Task: estimate the r²SCAN+D3(BJ) result for a nanosheet of monoclinic RhTeCl (C2/m, monoclinic) (3 layers).
Answer: conduction band minimum below the vacuum level 4.42 eV

Task: estimate the DFT-LDA result for the hexagonal CaHSBr (11-20) surface (P6_3mc, hexagonal) (4.3 Å film).
Answer: conduction band minimum below the vacuum level 3.01 eV